Within ωB97M-V/SMD//B3LYP-D4, the aqueous cleavage of the Ga-O bond of Ga(OH)2(H2O)-OSn(OH)3 (a cluster model of an oxide of In, Ga, Zn or Sn, such as IGZO or ITO) by water (3 extra explicit H2O, pure water, hydrolysis reaction) (remark: this method missed its lab check; the metal has fewer neighbors than in many solids, so may react far more easily than its film; the metal may hold too few waters; ωB97M-V's barriers on metals are below measured ones; forms with a further bridge, which can be much lower, were left out) is found to have a gas-phase electronic component of the free-energy barrier at 25 °C of 17.3 kJ mol⁻¹, a continuum solvation contribution to ΔG‡ at 25 °C of 16.3 kJ mol⁻¹, a ΔZPE term of the free-energy barrier ΔG‡ at 25 °C of -5.9 kJ mol⁻¹, a thermal enthalpy contribution to the Gibbs free energy of activation at 25 °C of -1.6 kJ mol⁻¹ and an entropic contribution (−TΔS‡) to the Gibbs free energy of activation at 25 °C of 2.6 kJ mol⁻¹.

Within ωB97M-V/SMD//B3LYP-D4, aqueous-phase scission of the silicon–oxygen bond in Si(OH)3-OSiH3 (a molecular model for SiO2) by the HF2⁻ ion (explicit solvation by 3 further H2O, 1 mol dm⁻³ etchant, by an associative mechanism) (remark: this method missed its lab check) is found to have a gas-phase electronic component of the free-energy barrier at 25 °C of -91.4 kJ mol⁻¹, a continuum solvation contribution to ΔG‡ at 25 °C of 69.6 kJ mol⁻¹, a ΔZPE term of the free-energy barrier ΔG‡ at 25 °C of 10.3 kJ mol⁻¹, a thermal enthalpy contribution to the Gibbs free energy of activation at 25 °C of -3.4 kJ mol⁻¹ and an entropic contribution (−TΔS‡) to the Gibbs free energy of activation at 25 °C of 59.5 kJ mol⁻¹.

the aqueous cleavage of the Si-H bond of SiH(SiH3)2-H (a cluster model of silicon) by HF2⁻ (6 further explicit waters, etchant at 1 mol/L, associative path) was studied in ωB97M-V/SMD//B3LYP-D4 (remark: this method missed its lab check), where its gas-phase electronic component of the free-energy barrier at 25 °C equals 46.6 kJ mol⁻¹, its continuum solvation contribution to ΔG‡ at 25 °C equals -0.4 kJ mol⁻¹, its ΔZPE term of the free-energy barrier ΔG‡ at 25 °C equals -5.3 kJ mol⁻¹, its thermal enthalpy contribution to the Gibbs free energy of activation at 25 °C equals 6.0 kJ mol⁻¹ and its entropic contribution (−TΔS‡) to the Gibbs free energy of activation at 25 °C equals 37.9 kJ mol⁻¹.

Within ωB97M-V/SMD//B3LYP-D4, water-induced Ge–H bond scission in the Ge(GeH3)2(OH)–H cluster model of Ge in aqueous media (adduct-free direct route in pure H₂O, 3 explicit waters in addition to the reactants) (remark: this method missed its lab check; ωB97M-V's barriers for Ge and SiGe are far above those from measured etch rates) is found to have a gas-phase electronic component of the free-energy barrier at 25 °C of 163.9 kJ mol⁻¹, a continuum solvation contribution to ΔG‡ at 25 °C of -38.8 kJ mol⁻¹, a ΔZPE term of the free-energy barrier ΔG‡ at 25 °C of -9.8 kJ mol⁻¹, a thermal enthalpy contribution to the Gibbs free energy of activation at 25 °C of -0.9 kJ mol⁻¹ and an entropic contribution (−TΔS‡) to the Gibbs free energy of activation at 25 °C of 46.5 kJ mol⁻¹.

aqueous-phase scission of the hafnium–oxygen bond in Hf(OH)3-OHf(OH)3 (a molecular model for HfO2) by the OH⁻ ion (with 4 extra water molecules treated explicitly, 1 mol L⁻¹ etchant, via hydrolysis) was studied in ωB97M-V/SMD//B3LYP-D4 (remark: this method missed its lab check; the metal has fewer neighbors than in many solids, so may react far more easily than its film; the metal may hold too few waters; ωB97M-V's barriers on metals are below measured ones; forms with a further bridge, which can be much lower, were left out), where its gas-phase electronic component of the free-energy barrier at 25 °C equals 40.1 kJ mol⁻¹, its continuum solvation contribution to ΔG‡ at 25 °C equals 11.8 kJ mol⁻¹, its ΔZPE term of the free-energy barrier ΔG‡ at 25 °C equals -0.2 kJ mol⁻¹, its thermal enthalpy contribution to the Gibbs free energy of activation at 25 °C equals -3.9 kJ mol⁻¹ and its entropic contribution (−TΔS‡) to the Gibbs free energy of activation at 25 °C equals 7.4 kJ mol⁻¹.

Within ωB97M-V/SMD//B3LYP-D4, aqueous-phase Si–N bond scission by HF + H3O⁺ in the SiCN model cluster Si(CH2SiH3)(OH)2-NHSiH3 (reactants plus 3 explicit H2O, preformed etchant complex conc. 1 M, associative mechanism) (remark: this method missed its lab check; ωB97M-V's Si-N barriers are far below those from measured etch rates) is found to have a gas-phase electronic component of the free-energy barrier at 25 °C of -104.7 kJ mol⁻¹, a continuum solvation contribution to ΔG‡ at 25 °C of 60.3 kJ mol⁻¹, a ΔZPE term of the free-energy barrier ΔG‡ at 25 °C of 13.9 kJ mol⁻¹, a thermal enthalpy contribution to the Gibbs free energy of activation at 25 °C of 0.5 kJ mol⁻¹ and an entropic contribution (−TΔS‡) to the Gibbs free energy of activation at 25 °C of 53.1 kJ mol⁻¹.

the reaction of H3O⁺(aq) with the GaSb model cluster Ga(OH)2(H2O)-SbH2 that hydrolyzes the Ga–Sb bond (with 3 extra water molecules treated explicitly, 1 mol L⁻¹ etchant, via hydrolysis) was studied in ωB97M-V/SMD//B3LYP-D4 (remark: this method missed its lab check; the metal has fewer neighbors than in many solids, so may react far more easily than its film; the metal may hold too few waters; ωB97M-V's barriers on metals are below measured ones), where its gas-phase electronic component of the free-energy barrier at 25 °C equals 172.2 kJ mol⁻¹, its continuum solvation contribution to ΔG‡ at 25 °C equals -55.0 kJ mol⁻¹, its ΔZPE term of the free-energy barrier ΔG‡ at 25 °C equals -18.7 kJ mol⁻¹, its thermal enthalpy contribution to the Gibbs free energy of activation at 25 °C equals 0.9 kJ mol⁻¹ and its entropic contribution (−TΔS‡) to the Gibbs free energy of activation at 25 °C equals -2.1 kJ mol⁻¹.

Within ωB97M-V/SMD//B3LYP-D4, the breaking of the germanium–germanium bond in Ge(SiH3)2(OH)-GeH3 (a molecular model of SiGe) by the F⁻ ion in water (3 more waters included explicitly, 1 mol dm⁻³ etchant, proceeds directly with no adduct) (remark: this method missed its lab check; ωB97M-V's barriers for Ge and SiGe are far above those from measured etch rates) is found to have a gas-phase electronic component of the free-energy barrier at 25 °C of 0.8 kJ mol⁻¹, a continuum solvation contribution to ΔG‡ at 25 °C of 86.2 kJ mol⁻¹, a ΔZPE term of the free-energy barrier ΔG‡ at 25 °C of -8.9 kJ mol⁻¹, a thermal enthalpy contribution to the Gibbs free energy of activation at 25 °C of -0.2 kJ mol⁻¹ and an entropic contribution (−TΔS‡) to the Gibbs free energy of activation at 25 °C of 53.4 kJ mol⁻¹.

the aqueous cleavage of the Sn-O bond of Sn(OH)3-OZn(OH)(H2O)2 (a cluster model of an oxide of In, Ga, Zn or Sn, such as IGZO or ITO) by HF (3 further explicit waters, etchant at 1 mol/L, a path on which the metal first binds the new group) was studied in ωB97M-V/SMD//B3LYP-D4 (remark: this method missed its lab check; the metal has fewer neighbors than in many solids, so may react far more easily than its film; the metal may hold too few waters; ωB97M-V's barriers on metals are below measured ones; forms with a further bridge, which can be much lower, were left out), where its gas-phase electronic component of the free-energy barrier at 25 °C equals -21.2 kJ mol⁻¹, its continuum solvation contribution to ΔG‡ at 25 °C equals 88.8 kJ mol⁻¹, its ΔZPE term of the free-energy barrier ΔG‡ at 25 °C equals -2.5 kJ mol⁻¹, its thermal enthalpy contribution to the Gibbs free energy of activation at 25 °C equals 0.0 kJ mol⁻¹ and its entropic contribution (−TΔS‡) to the Gibbs free energy of activation at 25 °C equals -2.5 kJ mol⁻¹.

Within ωB97M-V/SMD//B3LYP-D4, the aqueous cleavage of the Si-N bond of SiF-NH at a corner of the cage Si4(NH)6, whose other corners bear H (a cluster model of silicon nitride) by water (+3 explicit H2O, pure H2O, associative) (remark: this method missed its lab check; ωB97M-V's Si-N barriers are far below those from measured etch rates) is found to have a gas-phase electronic component of the free-energy barrier at 25 °C of 64.5 kJ mol⁻¹, a continuum solvation contribution to ΔG‡ at 25 °C of -35.9 kJ mol⁻¹, a ΔZPE term of the free-energy barrier ΔG‡ at 25 °C of 0.6 kJ mol⁻¹, a thermal enthalpy contribution to the Gibbs free energy of activation at 25 °C of -2.2 kJ mol⁻¹ and an entropic contribution (−TΔS‡) to the Gibbs free energy of activation at 25 °C of 49.6 kJ mol⁻¹.

Within ωB97M-V/SMD//B3LYP-D4, the aqueous cleavage of the Si-As bond of Si(OH)3-AsH2 (a cluster model of arsenic-doped silicon) by water (+3 explicit H2O, pure H2O, associative) (remark: this method missed its lab check) is found to have a gas-phase electronic component of the free-energy barrier at 25 °C of 71.3 kJ mol⁻¹, a continuum solvation contribution to ΔG‡ at 25 °C of -33.6 kJ mol⁻¹, a ΔZPE term of the free-energy barrier ΔG‡ at 25 °C of -2.1 kJ mol⁻¹, a thermal enthalpy contribution to the Gibbs free energy of activation at 25 °C of 2.9 kJ mol⁻¹ and an entropic contribution (−TΔS‡) to the Gibbs free energy of activation at 25 °C of 34.4 kJ mol⁻¹.

Within ωB97M-V/SMD//B3LYP-D4, the oxidation of GeH(SiH3)2-GeH3 (a cluster analogue of SiGe) at its Ge-Ge linkage by H2O2 in aqueous media (single-step oxidation in 1 M etchant, 3 extra water molecules treated explicitly) (remark: this method missed its lab check; B3LYP-D4 and ωB97M-V disagree, so the saddle may be misplaced; probably too high, as this functional overestimates saddles with a long O-O bond; ωB97M-V's barriers for Ge and SiGe are far above those from measured etch rates) is found to have a gas-phase electronic component of the free-energy barrier at 25 °C of 74.7 kJ mol⁻¹, a continuum solvation contribution to ΔG‡ at 25 °C of 60.6 kJ mol⁻¹, a ΔZPE term of the free-energy barrier ΔG‡ at 25 °C of -3.0 kJ mol⁻¹, a thermal enthalpy contribution to the Gibbs free energy of activation at 25 °C of 1.2 kJ mol⁻¹ and an entropic contribution (−TΔS‡) to the Gibbs free energy of activation at 25 °C of 50.9 kJ mol⁻¹.